Computed values

Formula; System; Functional; net atomic charge of boron in the Hirshfeld scheme [e]; Hirshfeld charge per methyl ligand [e]; Hirshfeld charge on the phenoxo ligand [e]; Hirshfeld spin population on the B atom; Hirshfeld spin population ρ_spin of each coordinated methyl group; Hirshfeld spin population on the phenoxo ligand
gaseous BMe2(OPh)⁺; doublet, cation of: dimethyl(phenoxy)borane; ωB97X-D3(BJ); 0.29; 0.03; 0.67; 0.01; 0.01; 0.97